Formula, Space group, System, Theory, Result
Fe2P-type Pd2Ge, -, -3% biaxial strain in the (0001) plane, LAK, density of electronic states g(E) within roughly 0.2 eV on either side of the Fermi level 0.244 states/eV per atom; energy relative to the unstrained structure 11.37 meV per atom; avg. in-plane stress (+ = tension) -3.538 GPa
tetragonal MoTa2C2Si, I4mm, -, rev-vdW-DF2, density of electronic states g(E) within roughly 0.2 eV on either side of the Fermi level 0.485 states/eV per atom